First-principles data

1. 12.5 cat% Al-doped polar orthorhombic ZrO$_2$ (Pca21) with charge-compensating vacancies on 3.12% of the oxygen sites and dopants sequentially filling neighboring cation layers perpendicular to the c axis, stress-free Zr$_{28}$Al$_4$O$_{62}$ cell, monodomain, 1 = long axis, 3 = polarization direction with fluorite as the nonpolar reference: LDA (remark: not checked against measurements) stiffness matrix element C11 320 GPa, stiffness matrix element C22 379 GPa, stiffness matrix element C33 384 GPa, stiffness matrix element C23 133 GPa, stiffness matrix element C13 107 GPa, stiffness matrix element C12 136 GPa
2. BiSbTe3 (P2/m), interstitial N, an ordered alloy, in the growth that favours it most, with chemical potentials relative to the elements of -1.03 eV for N: r2SCAN+rVV10 with HSE06 band edges (remark: an unsure finite-size correction; a lower state may be missing; not checked against measurements) formation energy in the -1 charge state with the Fermi level at the valence band maximum 3.58 eV, formation energy in the -3 charge state with the Fermi level at the valence band maximum 4.85 eV, midgap formation energy 3.28 eV
3. Bi on Ti's site in amorphous TiB2, mean over sites: r²SCAN (remark: a learned potential made the glass) Bader charge of Bi 0.35 e, atoms-in-molecules (AIM) volume of Bi 19.4 Å^3, magnetic moment on Bi 0 μ_B, NN distance around Bi 2.47 Å
4. NH$_2$- and NH-covered beta-phase Si$_3$N$_4$(0001) (6.0 and 6.0 per nm², respectively), Si atom (in H8NSi3; bonded to 3 H and N; one of 2 alike) of the adsorbed product of the step N-H* + SiH3(NSi2H6) → N-SiH2(NSi2H6)* + H2, surface coverage 0.67 nm⁻²: r2SCAN on r2SCAN+rVV10 geometries (remark: the product may have lower forms) ground-state Bader charge of Si 2.74 e, final-state partial charge on Si from Bader analysis, including the charge of the core hole 2.06 e, gain in QTAIM electron population of the adsorbate due to the core hole (exaggerates the charge transfer) 0.10, range of initial-state Si 2p3/2 core-level shifts among like atoms (max − min) 0.10 eV
5. Aurivillius-phase SrBi2Ta2O9 (Cmc21), Li on Sr's site, in the growth that favours it most, with chemical potentials relative to the elements of -2.93 eV for Li and -6.07 eV for Sr: r2SCAN with HSE06 band edges (remark: not checked against measurements) formation energy in the +1 charge state with the Fermi level at the valence band maximum 1.50 eV, formation energy in the -1 charge state with the Fermi level at the valence band maximum 2.71 eV, midgap formation energy 0.83 eV
6. pristine tungsten (110) substrate, Cl atom (in Cl2Ti; bonded to Ti, and to W of the surface; one of 2 alike) of the adsorbed product of the step TiCl3* → TiCl2* + Cl* (earlier: TiCl4 dissociates at its bond to Cl), surface coverage 0.88 nm⁻²: r2SCAN+rVV10 (remark: the product may have lower forms) bond length d(Cl-Ti) 2.34 Å, Cl(adsorbate)-W(surface) bond distance 2.57 Å, vertical distance above the highest heavy atom of the adsorbate-free surface 2.7 Å
7. a-InGaZnO (In:Ga:Zn = 1:2:1), Ga atom (bonded to 4 O; 2.84 Å from the defect) at interstitial H (charge -1; as H on metal; nearest metals Ga at 1.6 Å, Ga at 1.8 Å, Ga at 2.8 Å, In at 3.0 Å and Ga at 3.2 Å): r²SCAN (remark: not checked against measurements; a learned potential made the glass; usually not the lowest form at this charge; without the cell's charged background, about 0.2 eV higher per unit of positive charge; with the core hole its sign may differ) ΔE$_B$(Ga 1s, initial state) with respect to the pristine-film Ga average -0.04 eV, initial-state ΔBE(Ga 1s) vs. the same atom without the defect 0.05 eV
8. an extra Rh atom in amorphous sp²-bonded BN, charge 0, mean over cells: DD-PBE0 on r2SCAN geometries (remark: not checked against measurements; the glass is a bond-switching model; the guest binds to a flaw of the glass in some cells; may be too low, as a lower state was found) migration barrier over 10 Å from the lowest-energy site 1.83 eV
9. monoclinic HfO$_2$, Ca$_\text{Hf}$-F$_\text{i}$, total magnetic moment 1 μB for q = -2 and 0 μB for q = -3, metastable configuration at q = -2: HISS (remark: one charge is never the lowest (negative U); the host also self-traps holes; such barriers missed their lab check, and real ones can be far lower) activation barrier for capture of a hole at charge -3, Marcus model 0.06 eV
10. NH$_2$/H-terminated Si(100)-(2×1) (one of each per dimer, all NH$_2$ on the same side of the dimer row), C atom (bonded to 3 H and Ga; one of 3 alike) of intact adsorbed GaMe3, surface coverage 0.85 nm⁻²: r2SCAN ΔSCF on r2SCAN+rVV10 geometries (remark: its lab check passed, but had no case like this) C 1s core-level binding energy (CLBE, from the surface's pre-adsorption vacuum level, aligned to one measured peak) 287.38 eV
11. TiN/o-HfO$_2$/TiN stack in short circuit ((001)-oriented Pca2_1 film, Ti-terminated (111) electrodes), 8 cation planes thick, rock-salt TiN strained to fit the film, abrupt single-domain model, polarization counted from cubic fluorite, with 1/2 O added and 1/2 H added for each outermost cation at its top interface, polarized toward the top interface, planes counted from the interface that the polarization points away from: r2SCAN+rVV10 (remark: not checked against measurements) out-of-plane polar cation–anion displacement δ$_z$ in cation plane 8 0.24 Å
12. CuBr (110), reaction Cu* + Br* + CO(g) → Cu vacancy + CuBr(CO)(g) at a top Cu atom (originally bonded to 3 Br), 1.78 nm² supercell: rev-vdW-DF2//r2SCAN+rVV10 (remark: not checked against measurements; the whole slab distorted, so it may not be the real surface) overall ΔE per removed atom 0.44 eV